{"compound": "am-SiO2 with a surface F concentration of 4.1 at./nm²", "system": "Cl atom (in CH3AlCl; bonded to Al) of reacted AlMe2Cl (split into CH3AlCl (on O) and CH3 (on Si)), adsorption density 0.69 nm⁻²", "method": "r2SCAN ΔSCF on r2SCAN+rVV10 geometries", "remark": "its lab check passed, but had no case like this; one small patch, and a learned potential made the glass; the surface is metastable, as it has a lower form; other products may be lower", "EB(Cl 2p3/2) (adsorbate-free surface E_vac = 0, calibrated to one experimental line) [eV]": 204.87}